Simulation summary

1. alpha-quartz silica (space group P3₂21), S(O)-V(Si) complex, charge +1, spin 1/2, about C1 symmetry, nucleus: S with 2 O at 1.57 to 1.59 Å, part of the defect and with the most spin: PBEsol on HSE06 geometries (remark: this charge is never the stable one; the isotropic part lacks core polarization) isotropic ³³S hyperfine coupling a 76.9 MHz, axial ³³S hyperfine coupling b (A∥ = a + 2b) 63.6 MHz
2. In-Zn-O in the amorphous phase (In:Zn at. ratio 1:1), O atom (neighbours Zn at 2.11 Å (which has 4 O), In at 2.14 Å (6 O), In at 2.23 Å (5 O), In at 2.26 Å (5 O)), defect-free, quenched sample 7: HSE06 ΔSCF on r2SCAN geometries (remark: not checked against measurements; a learned potential made the glass) core-level O 1s binding-energy shift (relative to its element's mean in the defect-free film) 0.28 eV
3. thermal ALD of Ti5Si3 on Si/Ti-terminated Ti5Si3(0001) from Ti(N(CH3)2)2Cl2, then SiH2Cl2, doses: 10 Pa for 2 s then 100 Pa for 10 s, with 5 s purges: a mean-field microkinetic model on r2SCAN+rVV10//rev-vdW-DF2 (worse than guessing on published processes) (remark: this model missed its lab check; growth from the precursor alone may be false; the model has no sink for the precursor's carbon, so any that stays limits growth; some by-products' volatility is assumed; no growth of Ti5Si3; that may be false, as this functional puts deposition too far uphill) net Si growth per cycle (200 °C) 0.00 atoms/nm², net Ti growth per cycle (200 °C) 0.00 atoms/nm²
4. rupture of the Ti–N linkage of Ti(OH)₃-NHTi(OH)₃, a molecular model of the oxidised titanium nitride surface, by the F⁻ anion in aqueous medium, 3 further explicit waters, etchant at 1 mol/L, a path on which the metal first binds the new group: LC-ωPBE-D3(BJ)/SMD//B3LYP-D4 (remark: this method missed its lab check; the metal has fewer neighbors than in many solids, so may react far more easily than its film; the metal may hold too few waters; ωB97M-V's barriers on metals are below measured ones; forms with a further bridge, which can be much lower, were left out) Gibbs energy barrier at 25 °C (largest rise from the reactants or any minimum reached first) 31.1 kJ/mol, log10 of the Eyring rate per bond in s⁻¹ (25 °C, 1 mol/L of etchant) 7.3
5. O-vacancy–2H complex near the interface of an orthorhombic Hf₀.₅Zr₀.₅O₂(100) layer on amorphous SiO₂, 5.7 Å into the amorphous SiO2 from interface 1: r²SCAN (remark: one site in one model; includes a wider rearrangement of the stack; the same calculation in HSE06 missed its lab check) transition level above valence band of orthorhombic Hf0.5Zr0.5O2 (+2/0) 2.54 eV
6. SiO₂/Si(001) (model 3), Si atom (bonded to 2 O at 1.64 Å, 1 N at 1.68 Å and 1 Si at 2.29 Å; bonded to the added N; 0.6 Å into the Si from the interface) at a regular Si-Si bond with added NH (charge 0; 1.2 Å into the Si from the interface) in a stack: HSE06 ΔSCF (remark: atoms' shifts narrowly missed their lab check; one small model of the interface; the frozen core made Si's shifts 12% too large in test molecules) core-level Si 2p binding-energy shift (relative to the mean line inside the Si without the defect) 1.98 eV
7. reaction Ru(dmbd)(CO)₃* → Ru(CO)₃* + dmbd* on Ru(101̄5) precovered with 5.9 CO per nm², 1.69 nm² cell, dmbd: 2,3-dimethylbutadiene: r2SCAN+rVV10//rev-vdW-DF2 (remark: the same calculation in rev-vdW-DF2 missed its lab check on clean surfaces' barriers; the clean surface was searched harder than the layer; no saddle was found on the path) energy of the proposed path's top less that on the clean surface, both relative to the gas 1.12 eV
8. an Al vacancy near the interface of SiO2 on the polar faces of Al0.25Ga0.75N, 5.8 Å into the Al0.25Ga0.75N from interface 1, the metal face, (0001), of Al0.25Ga0.75N against SiO2, at a site bonded to 4 N: r²SCAN (remark: one site in one model; not converged with the cell's size; an unsure charge correction; the same calculation in HSE06 missed its lab check) effective correlation energy U (charge -2) 0.40 eV
9. clean β-Ga₂O₃(010) surface, C atom (bonded to 3 H and Si; C-Si 1.85 Å) of intact adsorbed SiMe2(NMe2)2, coverage 0.73 per nm²: HSE06 ΔSCF on r2SCAN+rVV10 geometries (remark: its lab check passed, but had no case like this; the surface is metastable, as it has a lower form; at best metastable, as a reacted form is lower) core-level C 1s binding energy (from the vacuum level of the adsorbate-free surface, calibrated to one measured line) 290.52 eV
10. tetragonal hafnium oxide, Ir(Hf): r²SCAN (remark: the spin is unsure) unpaired electrons (charge +7) 2, unpaired electrons (charge +6) 3, unpaired electrons (charge +5) 0.0, unpaired electrons (charge +2) 3, unpaired electrons (charge +1) 2, unpaired electrons (charge 0) 1
11. amorphous In-Ga oxide (In:Ga = 1:5), Ga atom (bonded to 5 O; 2.73 Å from the defect) at interstitial H (charge -1; as a hydroxyl; nearest metals Ga at 2.3 Å, Ga at 2.7 Å, Ga at 2.7 Å, Ga at 2.7 Å and In at 2.8 Å): r²SCAN (remark: such values missed their lab check; a learned potential made the glass; metals trap two of the electrons, and in HSE06 such forms are almost never as stable as charge +1; includes a lasting rearrangement of the glass) quadrupole coupling C_Q of ⁷¹Ga -13.3 MHz, field-gradient asymmetry η 0.78
12. AlHCl* dissociation to AlH* + Cl* on the RuAl(110) surface exposing both Al and Ru: RPBE//rev-vdW-DF2 activation barrier from the adsorbed reactant 1.09 eV